Simulation summary

crystal	case	theory	remark	energy relative to the polar Pca21 phase [meV per formula unit]
tetragonal P42/nmc ZrO2 with Be substituting 6.25% of the cation sites and charge-compensating vacancies on 3.12% of the O sites	fully relaxed Zr30Be2O62 supercell, one special quasi-random structure	DFT-PBEsol	the same calculation in r2SCAN+rVV10 missed its lab check	-39.3